Compound  Case  Method  Remark  Result
a-InGaZnO (In:Ga:Zn = 4:1:1)  O atom (bonded to 2 In and 1 Ga at 1.84 to 2.10 Å), non-defective cell, melt-quench realization 5  LAK on r²SCAN geometries  such values missed their lab check; a learned potential made the glass  C_Q(¹⁷O) 5.73 MHz
amorphous In-Ga oxide (In:Ga = 1:5)  O atom (bonded to 1 In and 2 Ga; 2.69 Å from the defect) at an O vacancy holding one H (charge +1; as H on metal; the missing O was bonded to 3 Ga; nearest metals Ga at 1.9 Å, Ga at 2.2 Å, Ga at 2.5 Å, Ga at 3.4 Å and Ga at 3.4 Å)  r2SCAN meta-GGA  such values missed their lab check; a learned potential made the glass; includes a lasting rearrangement of the glass  C_Q(¹⁷O) 3.53 MHz; EFG asymmetry parameter η 0.78
amorphous In-Ga oxide (In:Ga = 1:2)  O atom (bonded to 2 In and 2 Ga; 2.43 Å from the defect) at an O vacancy holding one H (charge +1; as H on metal; the missing O was bonded to 3 In and 1 Ga; nearest metals Ga at 1.9 Å, In at 2.1 Å, In at 2.3 Å, In at 2.7 Å and In at 3.6 Å)  r2SCAN meta-GGA  such values missed their lab check; a learned potential made the glass  C_Q(¹⁷O) 3.01 MHz; EFG asymmetry parameter η 0.67
amorphous In-Zn-O with In:Zn = 1:2  O atom (bonded to 2 In and 2 Zn; to 2 In and 3 Zn without the defect; 3.14 Å from the defect) at an O vacancy (charge 0; the missing O was bonded to 2 In and 2 Zn; nearest metals Zn at 2.1 Å, Zn at 2.2 Å, In at 2.3 Å, In at 2.6 Å and Zn at 3.3 Å)  r2SCAN meta-GGA  such values missed their lab check; a learned potential made the glass; the sign means little, as η is near 1  C_Q(¹⁷O) -2.87 MHz; EFG asymmetry parameter η 0.96
a-InGaZnO (In:Ga:Zn = 3:1:1)  O atom (bonded to 2 In and 2 Ga; 3.38 Å from the defect) at an O vacancy with one H 3.6 Å away (charge -1; as H on metal; the missing O was bonded to 3 In; the metals nearest to the vacant site are Ga at 1.7 Å, In at 1.7 Å, In at 2.3 Å, In at 3.1 Å and In at 3.1 Å)  LAK on r²SCAN geometries  such values missed their lab check; a learned potential made the glass; it may ionize in a larger cell; metals trap two of the electrons, and in HSE06 such forms are almost never as stable as charge +1; the sign means little, as η is near 1  C_Q(¹⁷O) -2.95 MHz
amorphous Ga-Zn oxide (Ga:Zn = 2:1)  O atom (bonded to 2 Ga and 1 Zn; 3.24 Å from the defect) at an O vacancy (charge 0; the missing O was bonded to 2 Ga and 2 Zn; nearest metals Zn at 1.6 Å, Zn at 1.6 Å, Ga at 1.9 Å, Ga at 2.5 Å and Ga at 3.5 Å)  HSE06 on r²SCAN geometries  such values missed their lab check; a learned potential made the glass  C_Q(¹⁷O) 5.42 MHz
a-InGaZnO (In:Ga:Zn = 5:1:3)  O atom (neighbours In at 2.05 Å (which has 5 O), Zn at 2.05 Å (4 O), Zn at 2.06 Å (4 O), In at 2.16 Å (5 O); 2.5 Å from the defect) at an O vacancy (charge +2; the missing O was bonded to 2 In and 2 Zn; nearest metals In at 2.3 Å, In at 2.5 Å, Zn at 2.5 Å, Zn at 2.7 Å and Zn at 2.8 Å)  r2SCAN meta-GGA  such values missed their lab check; a learned potential made the glass; includes a lasting rearrangement of the glass  C_Q(¹⁷O) 2.31 MHz; EFG asymmetry parameter η 0.47
amorphous In-Ga-O with In:Ga = 2:1  O atom (bonded to 3 In and 1 Ga at 2.04 to 2.25 Å), non-defective cell, melt-quench realization 3  LAK on r²SCAN geometries  such values missed their lab check; a learned potential made the glass; the sign means little, as η is near 1  C_Q(¹⁷O) 1.92 MHz